Sr,Nb-codoped polar orthorhombic Hf$_{0.5}$Zr$_{0.5}$O$_{2}$ (Pca2₁) with 6.25% Sr and 12.5% Nb on the cation sites, zero stress, one Hf$_{13}$Zr$_{13}$Nb$_{4}$Sr$_{2}$O$_{64}$ special quasirandom structure (SQS) | DFT-HSE06 (remark: not checked against measurements) | a: 5.283 Å | unit-cell edge b: 5.057 Å | cell parameter c: 5.111 Å